{"formula": "TlAgMg₃Te₅", "sg": "P1, triclinic", "xc": "r2SCAN+rVV10", "formation energy from the elements [eV per atom]": -0.64}
{"formula": "ScAl₂Si₂", "sg": "P3̄m1, trigonal", "xc": "DFT-r2SCAN", "formation energy from the elements [eV per atom]": -0.32}
{"formula": "AlSiTe₃", "sg": "P3̄1m, trigonal", "xc": "r2SCAN+rVV10", "formation energy from the elements [eV per atom]": -0.33}
{"formula": "schiavinatoite (NbBO₄)", "xc": "r2SCANh", "formation energy from the elements [eV per atom]": -2.82}